Calculated properties

formula; system; theory; remark; spin-up minus spin-down s-electron count in the atomic PAW sphere [electrons]; p-orbital spin population in the atom's PAW sphere [electrons]; on-site d spin population (PAW sphere) [electrons]
InGaZnO4 in a low-density amorphous state at 5.53 g/cm³; "Ga atom (neighbours O at 1.85, 1.87, 1.87 and 1.88 Å; nearest metal In at 2.93 Å; 3.9 Å from the defect) at an O vacancy holding two H (charge +1; as two H on metals; the missing O was bonded to 1 Ga and 2 Zn; nearest metals Zn at 1.8 Å, Ga at 2.2 Å, Zn at 2.5 Å, Zn at 3.3 Å and Ga at 3.7 Å)"; DFT-r2SCAN; "a learned potential made the glass; the structure isn't a minimum in HSE06; this form is never the stable one in HSE06"; -0.001; -0.002; 0.002